{"formula": "gas-phase dissociation WCl5(NHtBu) → WCl5 + NHtBu", "xc": "B2GP-PLYP-D3(BJ)//ωB97X-D3(BJ)", "remark": "not checked against measurements", "bond dissociation energy (BDE) at 0 K [eV]": 2.55}